DFT-r2SCAN run on Ba2SrWSe6 (No. 12) (remark: doubtful: the gap is so narrow that the bands may be inverted) finished: hole mass (harmonic mean over directions) = 0.326 m_e
DFT-r2SCAN run on Ag3AuC4N4S4 (No. 1) (remark: doubtful: it includes the strain energy of another functional's geometry) finished: formation energy = 0.19 eV per atom
rev-vdW-DF2 run on ordered SnW0.5Mo0.5S4 (No. 156), -0.5% strain applied along the [1-100] axis (remark: doubtful: the cells may differ in a second way, such as a distortion that only some of them made, so their differences needn't come from the stated change) finished: energy relative to the unstrained cell = -0.155 meV/atom
DFT-HSE06 run on ε-dititanium nitride, +2.4% (100) biaxial strain, out-of-plane dimension fixed finished: theoretical band gap = 0.00 eV
PBEsol+DMFT run on CrAs3Se6S2 (No. 12) finished: largest lasting moment of a d shell in the paramagnet = 2.459 μB, largest instantaneous moment of a d shell = 2.911 μB
PET-MAD-S 1.6 (machine-learned potential) run on Cd2NF (No. 227) (remark: without LO-TO splitting) finished: highest zone-center phonon = 553 cm⁻¹
PBEsol+DMFT run on MgTiCl6 (R-3) finished: largest lasting moment of a d shell in the paramagnet = 0.000 μB, largest instantaneous moment of a d shell = 1.281 μB
SevenNet-0 (machine-learned potential) run on BAl2N2As (No. 156) finished: elastic constant C44 = 44.63 GPa, Poisson's ratio (Hill average) = 0.336, longitudinal speed of sound in a polycrystal = 7.804 km/s, transverse speed of sound in a polycrystal = 3.883 km/s, elastic Debye temperature = 567.2 K
DFT-r2SCAN run on CuZnAs (P63mc) finished: volume = 17.8 Å³ per atom
DFT-PBEsol run on In2SnAs (No. 194) finished: bulk modulus = 54 GPa
HLE17 run on C10H14O4Pt (P-1), at 4 GPa (remark: doubtful) finished: electron effective mass = 3.41 electron masses
DFT-r2SCAN run on Pb6CdS7 (No. 139) finished: hole mass (harmonic mean over directions) = 0.246 m_e
DFT-PBEsol run on ordered LiMg0.5Cd0.5N (No. 160) finished: hole mass (harmonic mean over directions) = 0.345 m_e, shear modulus (Hill average) = 56.72 GPa, Young's modulus (Hill average) = 142.9 GPa, elastic constant C11 = 168.8 GPa, elastic constant C12 = 45.05 GPa
DFT-r2SCAN run on BaTiTe3 (No. 156) finished: theoretical smallest direct gap = 0.542 eV
DFT-PBEsol run on Ca5MgTe5S (No. 8), -0.75% isotropic strain within the (100) plane finished: volume = 28.6 Å³ per atom
PET-OMat-S (machine-learned potential) run on CuAu-ordered GaP0.5As0.5 (No. 115), +1% isotropic strain within the (001) plane finished: energy relative to the unstrained cell = 1.521 meV/atom, mean in-plane stress, positive in tension = 1.082 GPa